Formula & Space group & Case & Theory & Remark & Result \\
\hline
barium strontium rhodium hydride BaSrRhH5 & Imm2 & +2.4% uniaxial strain along [100] & HSE06 & - & longest center-to-vertex distance in the Rh coordination polyhedron 1.804 Å; average lateral strain -0.623 % \\
Cr3Rh13 intermetallic & Amm2 & at 8 GPa & PBEsol & doubtful & longest center-to-vertex distance in the Rh coordination polyhedron 2.716 Å; relative volume change -2.669 % \\
chromium rhodium telluride CrRh2Te4 & C2/m & -2% biaxial strain in the (100) plane & PBEsol & - & longest center-to-vertex distance in the Rh coordination polyhedron 2.836 Å; ε_zz (z normal to the (100) plane) 2.041 % \\